First-principles data

DFT-PBEsol gives a (110)-cut slab of Zr₂NbAg (about 7 Å thick, with Au for the outermost Ag) an average distance from each atom to its closest neighbor of 2.853 Å, a geometric thickness (center to center of the outermost atoms) of 4.790 Å and a distance from a substituted site to the nearest host atom in the film of 2.849 Å.

DFT-r2SCAN predicts that Sc₂AgGa₂(100) (P4/mbm) (10.1 Å film) has an average distance from each atom to its closest neighbor of 2.699 Å, a slab thickness between the outermost nuclei of 8.961 Å and a minimum distance between any two atoms of 2.526 Å.

DFT-r2SCAN gives VPt₃(0001) (P6₃/mmc) (6.7 Å film) an average distance from each atom to its closest neighbor of 2.649 Å, a slab thickness between the outermost nuclei of 4.491 Å and a minimum distance between any two atoms of 2.601 Å.

DFT-r2SCAN predicts that the (100) surface of BaIrNiSi2 (I-4m2) (6.0 Å film) has an average distance from each atom to its closest neighbor of 2.491 Å, a slab thickness between the outermost nuclei of 5.056 Å and a minimum distance between any two atoms of 2.166 Å.

DFT-HSE06 gives ordered Ga₀.₇₅Al₀.₂₅P₀.₂₅Sb₀.₇₅(11-20) (P3m1) (10.5 Å film) an average distance from each atom to its closest neighbor of 2.522 Å, a slab thickness between the outermost nuclei of 9.164 Å and a minimum distance between any two atoms of 2.291 Å.

DFT-r2SCAN predicts that the (0001) surface of V2WMo2 (R-3m) (13.3 Å film) has an average distance from each atom to its closest neighbor of 2.530 Å, a slab thickness between the outermost nuclei of 11.90 Å and a minimum distance between any two atoms of 2.350 Å.

DFT-r2SCAN predicts that dimanganese boride(010) (Fddd) (3.5 Å film) has an average distance from each atom to its closest neighbor of 2.002 Å, a slab thickness between the outermost nuclei of 2.912 Å and a minimum distance between any two atoms of 1.793 Å.

DFT-PBEsol predicts that Mn₅Co(10-10) (P-62m) (14.7 Å film) has an average distance from each atom to its closest neighbor of 2.353 Å, a slab thickness between the outermost nuclei of 13.21 Å and a minimum distance between any two atoms of 2.290 Å.

DFT-r2SCAN predicts that Pt₅Ag₆(001) (C2/m) (13.3 Å film) has an average distance from each atom to its closest neighbor of 2.749 Å, a slab thickness between the outermost nuclei of 12.71 Å and a minimum distance between any two atoms of 2.692 Å.

HSE06+D3 gives an ultrathin sheet of ordered GaTe₀.₂₅S₀.₇₅ (Cm) (1 layer) an average distance from each atom to its closest neighbor of 2.381 Å, a geometric thickness (center to center of the outermost atoms) of 4.885 Å, a unit-cell edge length a of 3.736 Å and a b of 6.425 Å.

DFT-PBEsol predicts that silver ferrite(001) (C2/c) (7.4 Å film) has an average distance from each atom to its closest neighbor of 1.924 Å, a slab thickness between the outermost nuclei of 5.903 Å and a minimum distance between any two atoms of 1.828 Å.

HSE06+D3 gives a sheet of VOF3 (Cmc21) (1 layer) an average distance from each atom to its closest neighbor of 1.675 Å, a geometric thickness (center to center of the outermost atoms) of 3.268 Å, a unit-cell edge length a of 5.473 Å and a b of 5.701 Å.

DFT-r2SCAN gives V₄NiGa(010) (Cmmm) (6.2 Å film) an average distance from each atom to its closest neighbor of 2.512 Å, a slab thickness between the outermost nuclei of 4.222 Å and a minimum distance between any two atoms of 2.510 Å.

DFT-HSE06 gives the (100) surface of NaBaAgSnSe4 (I-4) (7.4 Å film) an average distance from each atom to its closest neighbor of 2.685 Å, a slab thickness between the outermost nuclei of 6.995 Å and a minimum distance between any two atoms of 2.494 Å.

DFT-r2SCAN gives Ti₄N₃(100) (I4/mmm) (4.2 Å film) an average distance from each atom to its closest neighbor of 2.053 Å, a slab thickness between the outermost nuclei of 2.353 Å and a minimum distance between any two atoms of 2.005 Å.

DFT-r2SCAN predicts that Pd₇Au₅(100) (C2/m) (12.8 Å film) has an average distance from each atom to its closest neighbor of 2.792 Å, a slab thickness between the outermost nuclei of 11.41 Å and a minimum distance between any two atoms of 2.776 Å.

DFT-r2SCAN predicts that V₄C₃(11-20) (R-3m) (5.8 Å film) has an average distance from each atom to its closest neighbor of 1.939 Å, a slab thickness between the outermost nuclei of 4.506 Å and a minimum distance between any two atoms of 1.873 Å.

DFT-PBEsol predicts that FePd₅Cu₆(001) (Immm) (5.7 Å film) has an average distance from each atom to its closest neighbor of 2.537 Å, a slab thickness between the outermost nuclei of 3.924 Å and a minimum distance between any two atoms of 2.497 Å.

DFT-HSE06 predicts that RbAu₂AsS₄(010) (I222) (11.8 Å film) has an average distance from each atom to its closest neighbor of 2.396 Å, a slab thickness between the outermost nuclei of 11.04 Å and a minimum distance between any two atoms of 2.194 Å.

DFT-r2SCAN gives the (110) surface of Mg5La4Y (P4/mmm) (11.0 Å film) an average distance from each atom to its closest neighbor of 3.331 Å, a slab thickness between the outermost nuclei of 8.540 Å and a minimum distance between any two atoms of 3.179 Å.

DFT-r2SCAN predicts that the (110) surface of RuNi2Cu (P4/mmm) (5.4 Å film) has an average distance from each atom to its closest neighbor of 2.462 Å, a slab thickness between the outermost nuclei of 3.582 Å and a minimum distance between any two atoms of 2.440 Å.

DFT-r2SCAN gives the (110) surface of La4YCu5 (P4/mmm) (7.5 Å film) (remark: doubtful: the cells may differ in a second way, such as a distortion that only some of them made, so their differences needn't come from the stated change) an average distance from each atom to its closest neighbor of 2.981 Å.

DFT-r2SCAN gives In₂AlBSb₄(010) (Cm) (8.6 Å film) an average distance from each atom to its closest neighbor of 2.509 Å, a slab thickness between the outermost nuclei of 7.806 Å and a minimum distance between any two atoms of 2.254 Å.

DFT-r2SCAN predicts that the (100) surface of TiRh2Al (I4/mmm) (4.1 Å film) has an average distance from each atom to its closest neighbor of 2.490 Å, a slab thickness between the outermost nuclei of 2.240 Å and a minimum distance between any two atoms of 2.455 Å.